Computed values

| Compound | Symmetry | Case | Functional | Remark | Result |
|---|---|---|---|---|---|
| NbZrO4 | P-4m2 | Si substituting for Nb, under -2.4% of biaxial strain in the (001) plane, 1 in 4 | PBE | doubtful: it includes the strain energy of another functional's geometry | substitution energy -1.16 eV |
| tetragonal Na3PSe4 | P-42_1c, No. 114 | germanium dopant on a phosphorus site, 1 in 4 | PBE | - | unit cell dimension a 7.377 angstrom; lattice parameter c 7.429 angstrom; doped-site bond distance d_avg, averaged over the 4 nearest neighbours 2.387 angstrom; change in average atomic volume 0.030 % |
| VSiC2 | P3m1 | (11-20) surface, 6.3 Å film | PBE | - | calculated energy gap 0.00 eV |
| trigonal BaPb2Zr2TiO9 | P3m1, No. 156 | - | PBE | - | conduction-band effective mass 0.99 m_e |